Calculated properties

formula, space group, case, theory, electronic density of states near the Fermi level (within about 0.2 eV) [states/eV per atom]
Ta3Nb2VC6(010) slab, C2/m, 9.3 Å thin film, r2SCAN+SOC, 0.377
MgTi4O8(001) slab, F-43m, 4.2 Å thin film, PBEsol, 0.465